Relaxed structures from a DFT study of Au on Zn's site in ZnSe (F-43m)

They can include metastable forms and reference structures, such as a clean host or a free molecule. Learned potentials proposed many of the starting structures, and made any amorphous part.

A periodic cell (AuSe128Zn127, charge +1, net moment 2 μB), relaxed in r2SCAN:
256
Lattice="-11.3332 11.3332 11.3332 11.3332 -11.3332 11.3332 11.3332 11.3332 -11.3332" pbc="T T T"
Se 9.799 9.895 -9.799
Zn 11.33 8.493 -8.473
Zn 8.418 11.355 -8.418
Se 9.906 7.078 -7.069
Se 9.905 12.751 -7.066
Se 7.081 15.581 -7.081
Se 7.035 9.906 -7.035
Zn 5.666 5.667 -5.667
Zn 11.337 5.663 -5.658
Zn 11.328 11.334 -5.651
Zn 8.49 8.498 -5.65
Zn 5.632 11.34 -5.633
Zn 8.488 14.173 -5.649
Se 15.582 4.25 -4.251
Se 4.25 15.584 -4.25
Se 9.917 4.251 -4.248
Se 7.077 7.078 -4.24
Se 12.75 7.084 -4.246
Se 4.229 9.912 -4.23
Se 9.913 9.915 -4.243
Se 7.075 12.751 -4.24
Zn 11.334 2.832 -2.833
Zn 16.991 2.83 -2.832
Zn 2.837 5.665 -2.837
Zn 8.502 5.667 -2.83
Zn 14.166 5.665 -2.829
Zn 5.661 8.499 -2.827
Zn 11.333 8.5 -2.828
Zn 2.821 11.338 -2.821
Zn 8.494 11.333 -2.827
Zn 5.661 14.17 -2.826
Zn 2.835 16.997 -2.835
Se 9.918 1.415 -1.417
Se 1.417 4.243 -1.417
Se 7.088 4.249 -1.414
Se 12.748 4.25 -1.417
Se 18.416 4.242 -1.417
Se 4.245 7.078 -1.412
Se 9.916 7.084 -1.414
Se 1.41 9.914 -1.411
Se 7.078 9.916 -1.413
Se 9.915 12.748 -1.414
Se 4.244 12.754 -1.412
Se 1.414 15.592 -1.415
Zn 11.333 -0.002 0
Zn 16.984 0.001 0.005
Zn 2.847 2.829 -0.021
Zn 8.505 2.832 0
Zn 14.16 2.832 0
Zn 19.818 2.829 0.022
Zn -0.001 5.663 0
Zn 5.667 5.664 -0.005
Zn 11.333 5.667 0
Zn 16.998 5.664 0.006
Zn 2.83 8.499 0.001
Zn 8.496 8.499 -0.001
Zn -0.001 11.336 0
Zn 5.661 11.335 0
Zn 11.333 11.331 0
Zn 2.83 14.171 0.002
Zn -0.001 17.006 0
Au -0.001 22.515 0
Se 4.257 -1.414 1.414
Se 9.917 -1.418 1.42
Se 15.576 -1.418 1.42
Se 1.447 1.44 1.447
Se 7.088 1.415 1.418
Se 12.747 1.415 1.418
Se 18.398 1.417 1.428
Se -1.418 4.243 1.418
Se 4.249 4.242 1.418
Se 9.917 4.25 1.417
Se 15.578 4.249 1.415
Se 1.415 7.077 1.416
Se 7.079 7.079 1.417
Se 12.749 7.084 1.415
Se -1.412 9.914 1.411
Se 4.246 9.916 1.417
Se 9.913 9.915 1.415
Se 1.416 12.754 1.417
Se 7.078 12.752 1.416
Se -1.416 15.592 1.415
Se 4.245 15.592 1.418
Se 1.409 18.443 1.41
Zn 5.675 -2.836 2.838
Zn 11.334 -2.834 2.837
Zn 16.983 -2.835 2.843
Zn 8.506 0 2.838
Zn 14.16 0 2.839
Zn -0.022 2.829 2.848
Zn 5.674 2.83 2.833
Zn 11.331 2.832 2.833
Zn 16.982 2.84 2.845
Zn -2.838 5.665 2.837
Zn 2.83 5.664 2.831
Zn 8.499 5.665 2.83
Zn 14.163 5.668 2.831
Zn 0 8.499 2.831
Zn 5.661 8.497 2.829
Zn 11.332 8.5 2.828
Zn -2.822 11.338 2.822
Zn 2.83 11.333 2.831
Zn 8.495 11.333 2.827
Zn 0.001 14.171 2.831
Zn 5.663 14.169 2.831
Zn -2.836 16.997 2.836
Zn 2.829 17.011 2.83
Zn 2.849 -0.021 2.85
Se 1.417 4.242 4.25
Se 12.748 4.251 4.248
Se -1.413 7.078 4.246
Se 4.248 7.079 4.248
Se 9.915 7.084 4.247
Se -4.231 9.912 4.23
Se 1.416 9.916 4.247
Se 7.08 9.916 4.247
Se 9.914 12.748 4.245
Se -1.413 12.754 4.245
Se 4.248 12.753 4.249
Se 1.417 15.592 4.246
Se 9.916 -4.254 4.254
Se 15.573 -4.255 4.256
Se 4.249 -4.246 4.25
Se 1.413 -1.414 4.258
Se 7.086 -1.417 4.253
Se 12.746 -1.417 4.255
Se 4.253 1.418 4.254
Se 9.917 1.419 4.254
Se 15.572 1.418 4.258
Se 7.083 4.25 4.251
Se -4.251 15.584 4.251
Zn -5.634 11.34 5.633
Zn 5.666 -5.667 5.667
Zn 2.837 -2.836 5.676
Zn 8.504 -2.836 5.671
Zn 14.16 -2.834 5.672
Zn 5.673 -0.007 5.674
Zn 11.333 0.001 5.671
Zn 2.832 2.83 5.675
Zn 8.502 2.835 5.67
Zn 14.158 2.836 5.672
Zn -5.668 5.667 5.667
Zn -0.006 5.664 5.668
Zn 5.666 5.666 5.666
Zn 11.328 5.663 5.659
Zn -2.828 8.499 5.662
Zn 2.828 8.497 5.662
Zn 8.495 8.497 5.658
Zn -0.001 11.335 5.662
Zn 5.659 11.326 5.66
Zn -2.826 14.17 5.662
Zn 2.83 14.169 5.664
Zn 8.5 14.163 5.659
Se -7.036 9.906 7.036
Se 7.084 -4.255 7.085
Se 12.745 -4.255 7.088
Se 4.252 -1.417 7.087
Se 9.916 -1.417 7.086
Se 1.417 1.415 7.089
Se 7.084 1.419 7.085
Se 12.745 1.421 7.089
Se -1.415 4.249 7.088
Se 4.25 4.25 7.084
Se 9.915 4.259 7.087
Se -4.241 7.078 7.078
Se 1.416 7.079 7.08
Se 7.083 7.087 7.084
Se 12.759 7.079 7.069
Se -1.414 9.916 7.079
Se 4.246 9.916 7.081
Se 9.919 9.919 7.076
Se -4.241 12.751 7.076
Se 1.415 12.752 7.079
Se 7.079 12.751 7.08
Se -7.082 15.581 7.082
Zn -8.419 11.355 8.419
Zn 8.502 -5.669 8.503
Zn 5.67 -2.836 8.505
Zn 11.332 -2.834 8.502
Zn 2.837 0 8.507
Zn 8.502 0 8.503
Zn -0.001 2.832 8.506
Zn 5.669 2.835 8.503
Zn 11.331 2.838 8.503
Zn -2.831 5.668 8.503
Zn 2.829 5.665 8.5
Zn 8.503 5.678 8.504
Zn -5.651 8.498 8.491
Zn -0.002 8.499 8.497
Zn 5.657 8.497 8.496
Zn 11.335 8.493 8.473
Zn -2.828 11.333 8.495
Zn 2.826 11.333 8.496
Zn 8.482 11.312 8.483
Zn -5.65 14.173 8.489
Se -9.8 9.895 9.8
Se 4.253 -4.254 9.917
Se 9.917 -4.256 9.917
Se 1.419 -1.418 9.918
Se 7.085 -1.417 9.917
Se 4.254 1.419 9.918
Se 9.916 1.421 9.917
Se 1.416 4.25 9.918
Se -4.249 4.251 9.918
Se 7.087 4.259 9.916
Se -7.07 7.079 9.907
Se -1.415 7.084 9.917
Se 4.246 7.084 9.916
Se 9.922 7.11 9.923
Se -4.244 9.915 9.913
Se 1.415 9.915 9.914
Se 7.075 9.919 9.92
Se 4.244 12.748 9.915
Se -7.066 12.751 9.906
Se 9.885 12.773 9.886
Zn 2.836 -2.834 11.335
Zn 8.501 -2.834 11.333
Zn 5.671 0.001 11.333
Zn -2.834 2.832 11.335
Zn 2.833 2.832 11.332
Zn 8.502 2.838 11.332
Zn -5.659 5.663 11.338
Zn -0.001 5.667 11.333
Zn 5.658 5.663 11.329
Zn -8.474 8.493 11.331
Zn -2.828 8.5 11.334
Zn 2.827 8.5 11.333
Zn 8.472 8.493 11.336
Zn -5.652 11.334 11.329
Se 7.087 -4.255 12.746
Se 4.254 -1.417 12.747
Se 1.417 1.415 12.748
Se 7.088 1.42 12.746
Se -1.418 4.25 12.749
Se 4.247 4.251 12.749
Se -4.247 7.084 12.751
Se 1.414 7.084 12.75
Se 7.068 7.078 12.76
Zn 5.671 -2.834 14.161
Zn 2.838 0 14.161
Zn 0 2.832 14.161
Zn 5.671 2.836 14.159
Zn -2.83 5.665 14.167
Zn 2.83 5.668 14.164
Se 4.255 -4.255 15.574
Se 1.419 -1.418 15.577
Se 4.257 1.418 15.573
Se 1.414 4.249 15.578
Se -4.252 4.25 15.583
Zn 2.842 -2.835 16.984
Zn 0.004 0.001 16.985
Zn 2.844 2.84 16.983
Zn 0.005 5.664 16.999
Se 1.427 1.417 18.399
Se -1.418 4.242 18.417
Zn 0.021 2.829 19.819

A periodic cell (AuSe128Zn127, net moment 1 μB), relaxed in r2SCAN:
256
Lattice="-11.3332 11.3332 11.3332 11.3332 -11.3332 11.3332 11.3332 11.3332 -11.3332" pbc="T T T"
Zn 5.664 5.664 -5.665
Zn 8.498 8.499 -5.679
Se 9.918 4.251 -4.253
Se 15.574 4.256 -4.253
Se 7.085 7.085 -4.256
Se 12.747 7.092 -4.266
Se 9.919 9.92 -4.27
Se 7.092 12.747 -4.266
Se 4.255 15.574 -4.253
Se 4.251 4.251 -4.243
Zn 5.679 2.839 -2.834
Zn 11.333 2.837 -2.832
Zn 16.987 2.841 -2.832
Zn 2.838 5.679 -2.834
Zn 8.506 5.674 -2.839
Zn 14.158 5.677 -2.841
Zn 5.673 8.507 -2.839
Zn 11.332 8.506 -2.846
Zn 2.836 11.333 -2.832
Zn 8.506 11.332 -2.846
Zn 5.677 14.158 -2.841
Zn 2.841 16.987 -2.832
Se 4.269 1.426 -1.414
Se 9.918 1.42 -1.414
Se 15.575 1.421 -1.415
Se 1.425 4.269 -1.414
Se 7.094 4.26 -1.418
Se 12.746 4.259 -1.419
Se 4.259 7.094 -1.418
Se 9.921 7.092 -1.422
Se 1.419 9.919 -1.414
Se 7.091 9.921 -1.422
Se 4.258 12.747 -1.419
Se 1.42 15.575 -1.415
Au -0.001 0 -0.001
Zn 5.677 0 0.001
Zn 11.333 0 0.001
Zn 16.988 0 0.001
Zn 8.505 2.841 0.002
Zn 14.161 2.841 0
Zn 2.901 2.901 -0.013
Zn -0.001 5.677 0.001
Zn 5.698 5.699 -0.004
Zn 11.333 5.676 0.001
Zn 2.841 8.505 0.002
Zn 8.513 8.514 -0.002
Zn -0.001 11.333 0.001
Zn 5.675 11.333 0.001
Zn 2.841 14.161 0
Zn -0.001 16.989 0.001
Se 7.09 1.421 1.417
Se 12.747 1.42 1.416
Se 18.396 1.426 1.415
Se 1.514 1.514 1.409
Se 4.296 4.296 1.424
Se 9.919 4.259 1.42
Se 15.571 4.26 1.42
Se 1.42 7.091 1.417
Se 7.104 7.105 1.424
Se 12.744 7.092 1.423
Se 4.258 9.919 1.42
Se 9.922 9.923 1.426
Se 1.419 12.748 1.416
Se 7.091 12.745 1.423
Se 4.259 15.572 1.42
Se 1.425 18.397 1.415
Zn 2.844 0.01 2.802
Zn 8.504 0 2.831
Zn 14.161 0 2.831
Zn 19.821 -0.01 2.802
Zn 0.01 2.844 2.802
Zn 5.678 2.841 2.834
Zn 11.332 2.837 2.834
Zn 16.986 2.839 2.835
Zn 2.841 5.679 2.834
Zn 8.508 5.677 2.842
Zn 14.159 5.674 2.84
Zn 0 8.504 2.831
Zn 5.677 8.508 2.842
Zn 11.333 8.506 2.848
Zn 2.836 11.333 2.834
Zn 8.506 11.334 2.848
Zn -0.001 14.162 2.831
Zn 5.673 14.159 2.84
Zn 2.838 16.987 2.835
Zn -0.011 19.822 2.802
Se 1.41 -1.411 4.206
Se 7.089 -1.416 4.249
Se 12.747 -1.417 4.249
Se 18.407 -1.421 4.242
Se -1.411 1.41 4.206
Se 4.258 1.421 4.242
Se 9.918 1.417 4.249
Se 15.576 1.416 4.249
Se 1.42 4.258 4.242
Se -1.417 7.09 4.249
Se 1.416 9.919 4.249
Se -1.417 12.748 4.249
Se 1.415 15.577 4.249
Se -1.421 18.408 4.242
Se 9.918 -4.251 4.254
Se 15.574 -4.256 4.255
Se 7.091 4.256 4.255
Se 12.747 4.251 4.254
Se 4.255 7.092 4.255
Se 9.918 7.092 4.268
Se -4.252 9.919 4.254
Se 7.092 9.919 4.268
Se 4.25 12.748 4.254
Se -4.257 15.574 4.255
Zn 2.822 -2.823 5.638
Zn -0.001 0 5.635
Zn -2.823 2.823 5.638
Zn 5.664 -5.665 5.666
Zn 11.332 -5.665 5.674
Zn 8.502 -2.831 5.668
Zn 14.164 -2.831 5.667
Zn 5.667 0 5.66
Zn 11.333 0 5.667
Zn 16.998 0 5.66
Zn 2.833 2.834 5.654
Zn 8.501 2.831 5.667
Zn 14.163 2.831 5.668
Zn -5.665 5.664 5.666
Zn 0 5.668 5.66
Zn 5.668 5.669 5.668
Zn 11.333 5.665 5.674
Zn -2.832 8.502 5.668
Zn 2.83 8.502 5.667
Zn 8.51 8.51 5.696
Zn -5.666 11.333 5.674
Zn -0.001 11.333 5.667
Zn 5.664 11.333 5.674
Zn -2.831 14.164 5.667
Zn 2.831 14.164 5.668
Zn -0.001 16.998 5.66
Se 9.912 -7.075 7.092
Se 7.077 -4.241 7.08
Se 12.749 -4.243 7.086
Se 4.24 -1.414 7.067
Se 9.916 -1.414 7.085
Se 15.584 -1.415 7.08
Se 1.413 1.413 7.063
Se 7.081 1.414 7.08
Se 12.749 1.414 7.085
Se -1.415 4.241 7.067
Se 4.247 4.248 7.078
Se 9.917 4.243 7.086
Se -4.242 7.077 7.08
Se 1.414 7.082 7.08
Se 7.081 7.082 7.091
Se 12.753 7.075 7.092
Se -7.075 9.912 7.092
Se -1.415 9.916 7.085
Se 4.243 9.917 7.086
Se 9.922 9.923 7.128
Se -4.244 12.749 7.086
Se 1.414 12.75 7.085
Se 7.074 12.754 7.092
Zn 11.322 -8.488 8.533
Zn 8.491 -5.654 8.501
Zn 5.655 -2.825 8.492
Zn 11.332 -2.829 8.504
Zn 2.826 0.001 8.487
Zn 8.496 0 8.501
Zn 0 2.827 8.487
Zn 5.659 2.826 8.495
Zn 11.333 2.829 8.504
Zn -2.826 5.656 8.492
Zn 2.826 5.659 8.495
Zn 8.494 5.654 8.499
Zn -5.655 8.492 8.501
Zn -0.001 8.496 8.501
Zn 5.653 8.494 8.499
Zn 11.343 8.488 8.533
Zn -8.489 11.323 8.533
Zn -2.829 11.333 8.504
Zn 2.828 11.333 8.504
Zn 8.488 11.343 8.533
Se 9.818 -9.818 9.925
Se 7.036 -7.037 9.91
Se 4.228 -4.229 9.911
Se 9.912 -4.242 9.918
Se 1.41 -1.41 9.909
Se 7.074 -1.414 9.914
Se -1.411 1.41 9.909
Se 4.241 1.412 9.911
Se 9.913 1.414 9.919
Se -4.229 4.228 9.911
Se 1.411 4.241 9.911
Se 7.073 4.239 9.915
Se -7.037 7.037 9.91
Se -1.414 7.074 9.914
Se 4.238 7.073 9.915
Se 9.907 7.064 9.919
Se -9.819 9.818 9.925
Se -4.243 9.912 9.918
Se 1.414 9.913 9.919
Se 7.063 9.907 9.919
Zn 8.431 -8.432 11.348
Zn 5.634 -5.634 11.339
Zn 2.819 -2.819 11.336
Zn 8.491 -2.828 11.333
Zn -0.001 0 11.334
Zn 5.657 0 11.334
Zn -2.82 2.819 11.336
Zn 2.819 2.819 11.331
Zn 8.491 2.828 11.335
Zn -5.635 5.634 11.339
Zn 5.634 5.634 11.329
Zn -0.001 5.657 11.334
Zn -8.432 8.431 11.348
Zn 8.431 8.432 11.32
Zn -2.829 8.492 11.333
Zn 2.827 8.492 11.335
Se 9.907 -7.064 12.749
Se 9.913 -1.415 12.749
Se 9.912 4.242 12.75
Se 9.818 9.819 12.743
Se -7.064 9.907 12.749
Se -1.415 9.913 12.749
Se 4.242 9.912 12.75
Se 7.073 -4.239 12.753
Se 4.241 -1.412 12.757
Se 1.41 1.41 12.759
Se 7.074 1.414 12.754
Se -1.412 4.241 12.757
Se 4.228 4.228 12.757
Se 7.036 7.037 12.757
Se -4.239 7.073 12.753
Se 1.413 7.074 12.753
Zn 8.494 -5.654 14.168
Zn 5.659 -2.826 14.173
Zn 2.826 -0.001 14.181
Zn 8.496 0 14.167
Zn -0.001 2.827 14.181
Zn 5.655 2.825 14.176
Zn -2.827 5.659 14.173
Zn 2.824 5.656 14.176
Zn 8.491 5.654 14.167
Zn -5.654 8.494 14.168
Zn 0 8.496 14.167
Zn 5.653 8.492 14.167
Se 7.081 -7.082 15.577
Se 4.247 -4.248 15.59
Se 1.413 -1.414 15.604
Se -1.414 1.413 15.604
Se 4.24 1.414 15.601
Se -4.248 4.248 15.59
Se 1.414 4.241 15.601
Se -7.082 7.082 15.577
Zn 2.834 -2.834 17.013
Zn -0.001 0 17.032
Zn -2.835 2.834 17.013
Zn 2.822 2.823 17.029
Se 1.41 1.41 18.462

A periodic cell (AuSe128Zn127, charge -1), relaxed in r2SCAN:
256
Lattice="-11.3332 11.3332 11.3332 11.3332 -11.3332 11.3332 11.3332 11.3332 -11.3332" pbc="T T T"
Se 9.845 9.846 -9.845
Zn 11.305 8.495 -8.495
Zn 8.495 11.306 -8.495
Se 9.911 7.058 -7.058
Se 7.057 9.911 -7.058
Zn 5.661 5.662 -5.661
Zn 11.33 5.655 -5.655
Zn 8.493 8.494 -5.668
Zn 5.654 11.33 -5.655
Se 15.576 4.255 -4.254
Se 12.749 7.084 -4.251
Se 9.916 9.917 -4.256
Se 7.083 12.75 -4.251
Se 4.254 15.577 -4.254
Se 4.246 4.247 -4.247
Se 9.915 4.239 -4.239
Se 7.078 7.079 -4.243
Se 4.239 9.916 -4.239
Zn 5.655 2.825 -2.824
Zn 11.334 2.827 -2.826
Zn 17.001 2.839 -2.839
Zn 2.824 5.656 -2.824
Zn 8.497 5.663 -2.83
Zn 14.163 5.67 -2.835
Zn 5.663 8.498 -2.83
Zn 11.331 8.502 -2.84
Zn 2.826 11.334 -2.826
Zn 8.501 11.331 -2.84
Zn 5.669 14.164 -2.835
Zn 2.839 17.001 -2.839
Se 4.24 1.417 -1.417
Se 9.913 1.414 -1.413
Se 15.589 1.417 -1.416
Se 1.416 4.241 -1.417
Se 7.081 4.249 -1.416
Se 12.751 4.249 -1.415
Se 4.249 7.082 -1.416
Se 9.917 7.084 -1.418
Se 1.413 9.913 -1.413
Se 7.084 9.918 -1.418
Se 4.248 12.751 -1.415
Se 1.416 15.589 -1.416
Au -0.001 0 0
Zn 5.647 0 0
Zn 11.333 0 0
Zn 17.019 0 0
Zn 2.838 2.838 0.028
Zn 8.492 2.832 0.002
Zn 14.173 2.832 -0.002
Zn -0.001 5.647 0
Zn 5.678 5.678 0.003
Zn 11.333 5.667 0
Zn 2.831 8.493 0.002
Zn 8.506 8.507 -0.001
Zn -0.001 11.333 0
Zn 5.666 11.333 0
Zn 2.831 14.174 -0.002
Zn 0 17.019 0
Se 4.24 -1.417 1.417
Se 9.913 -1.413 1.414
Se 15.589 -1.417 1.417
Se 7.077 1.417 1.417
Se 12.753 1.414 1.414
Se 18.425 1.417 1.417
Se -1.417 4.241 1.417
Se 9.915 4.249 1.416
Se 15.584 4.249 1.417
Se 4.275 4.276 1.422
Se 1.416 7.077 1.417
Se 7.094 7.094 1.418
Se 12.748 7.084 1.418
Se -1.414 9.913 1.414
Se 4.248 9.915 1.416
Se 9.919 9.92 1.42
Se 7.084 12.749 1.418
Se 1.413 12.753 1.414
Se -1.417 15.589 1.417
Se 4.249 15.585 1.417
Se 1.416 18.426 1.417
Se 1.487 1.488 1.488
Zn 5.655 -2.824 2.825
Zn 11.334 -2.826 2.827
Zn 17.001 -2.839 2.839
Zn 2.838 0.028 2.838
Zn 8.492 0.002 2.832
Zn 14.173 -0.002 2.832
Zn 0.027 2.838 2.838
Zn 5.665 2.839 2.839
Zn 11.332 2.827 2.827
Zn 17.01 2.825 2.825
Zn -2.825 5.656 2.825
Zn 2.839 5.665 2.839
Zn 8.502 5.67 2.836
Zn 14.168 5.663 2.831
Zn 0.002 8.493 2.832
Zn 5.669 8.503 2.836
Zn 11.335 8.502 2.84
Zn -2.827 11.334 2.827
Zn 2.826 11.332 2.827
Zn 8.501 11.336 2.841
Zn -0.003 14.174 2.832
Zn 5.663 14.169 2.831
Zn -2.84 17.001 2.839
Zn 2.824 17.011 2.825
Se 4.246 -4.247 4.247
Se 9.915 -4.239 4.239
Se 1.416 -1.417 4.241
Se 7.081 -1.416 4.249
Se 12.751 -1.415 4.249
Se -1.417 1.417 4.241
Se 9.915 1.415 4.249
Se 15.584 1.417 4.25
Se -4.247 4.247 4.247
Se 12.75 4.239 4.239
Se -1.417 7.082 4.249
Se -4.24 9.916 4.239
Se 1.415 9.915 4.249
Se -1.416 12.751 4.249
Se 4.239 12.751 4.239
Se 1.416 15.584 4.25
Se 15.576 -4.254 4.255
Se 4.275 1.422 4.275
Se 1.421 4.275 4.275
Se 7.089 4.255 4.255
Se 4.254 7.09 4.255
Se 9.916 7.084 4.251
Se 7.083 9.917 4.251
Se -4.255 15.577 4.255
Zn -0.001 0 5.647
Zn 5.661 -5.661 5.662
Zn 11.33 -5.655 5.655
Zn 2.824 -2.824 5.656
Zn 8.497 -2.831 5.663
Zn 14.163 -2.835 5.67
Zn 5.678 0.003 5.678
Zn 11.333 0 5.667
Zn -2.825 2.825 5.656
Zn 2.839 2.839 5.665
Zn 8.502 2.835 5.67
Zn 14.168 2.831 5.664
Zn -5.662 5.662 5.662
Zn 0.002 5.678 5.678
Zn 5.671 5.672 5.672
Zn 11.336 5.655 5.655
Zn -2.831 8.498 5.663
Zn 2.835 8.503 5.67
Zn 8.508 8.509 5.678
Zn -5.656 11.33 5.655
Zn 0 11.333 5.667
Zn 5.654 11.336 5.655
Zn -2.836 14.164 5.67
Zn 2.83 14.169 5.663
Se 9.911 -7.058 7.058
Se 12.749 -4.251 7.084
Se 7.078 -4.243 7.079
Se 4.249 -1.416 7.082
Se 9.917 -1.418 7.084
Se 1.416 1.417 7.077
Se 7.094 1.418 7.094
Se 12.748 1.418 7.084
Se -1.417 4.249 7.082
Se 4.254 4.255 7.09
Se 9.916 4.251 7.084
Se -4.244 7.079 7.079
Se 1.417 7.094 7.094
Se 7.086 7.087 7.087
Se 12.755 7.058 7.058
Se -7.058 9.911 7.058
Se -1.419 9.918 7.084
Se 4.251 9.917 7.084
Se 9.916 9.916 7.093
Se -4.252 12.75 7.084
Se 1.418 12.749 7.084
Se 7.057 12.755 7.058
Zn 11.305 -8.495 8.495
Zn 8.493 -5.668 8.494
Zn 5.663 -2.831 8.498
Zn 11.33 -2.84 8.502
Zn 2.831 0.002 8.493
Zn 8.506 -0.001 8.507
Zn 0.002 2.832 8.493
Zn 5.669 2.835 8.503
Zn 11.335 2.84 8.502
Zn -2.831 5.663 8.498
Zn 2.835 5.67 8.503
Zn 8.508 5.677 8.509
Zn -5.668 8.494 8.494
Zn -0.002 8.507 8.507
Zn 5.677 8.509 8.509
Zn 11.36 8.495 8.495
Zn -8.496 11.306 8.495
Zn -2.841 11.331 8.502
Zn 2.84 11.336 8.502
Zn 8.494 11.361 8.495
Se 9.845 -9.845 9.846
Se -9.846 9.846 9.846
Se 7.057 -7.058 9.911
Se 9.916 -4.256 9.917
Se 4.239 -4.239 9.916
Se 1.413 -1.413 9.913
Se 7.084 -1.418 9.918
Se -1.414 1.414 9.913
Se 4.249 1.415 9.915
Se 9.919 1.42 9.92
Se -4.24 4.239 9.916
Se 1.415 4.249 9.915
Se 7.083 4.251 9.917
Se -7.058 7.058 9.911
Se -1.419 7.084 9.918
Se 4.251 7.084 9.917
Se 9.916 7.093 9.917
Se -4.257 9.917 9.917
Se 1.419 9.92 9.92
Se 7.092 9.916 9.917
Zn 8.494 -8.495 11.306
Zn 5.654 -5.655 11.331
Zn 2.826 -2.826 11.334
Zn 8.501 -2.84 11.331
Zn -0.001 0 11.333
Zn 5.666 0 11.333
Zn -2.827 2.827 11.334
Zn 2.826 2.827 11.332
Zn 8.501 2.84 11.336
Zn -5.655 5.655 11.33
Zn -0.001 5.667 11.333
Zn 5.654 5.655 11.336
Zn -8.495 8.495 11.306
Zn -2.841 8.502 11.331
Zn 2.84 8.502 11.336
Zn 8.494 8.495 11.361
Se 7.083 -4.251 12.75
Se 7.084 1.418 12.749
Se -4.252 7.084 12.75
Se 1.418 7.084 12.749
Se 4.248 -1.415 12.751
Se 1.413 1.414 12.753
Se -1.416 4.249 12.751
Se 4.239 4.239 12.751
Se 7.057 7.058 12.755
Zn 5.669 -2.835 14.164
Zn 2.831 -0.002 14.174
Zn -0.003 2.832 14.174
Zn 5.663 2.831 14.169
Zn -2.836 5.67 14.164
Zn 2.83 5.663 14.169
Se 4.254 -4.254 15.577
Se 1.416 -1.417 15.589
Se -1.417 1.417 15.589
Se 4.249 1.417 15.585
Se 1.416 4.249 15.585
Se -4.255 4.255 15.577
Zn 2.839 -2.839 17.001
Zn -0.001 0 17.019
Zn -2.84 2.839 17.001
Zn 2.824 2.825 17.011
Se 1.416 1.417 18.426
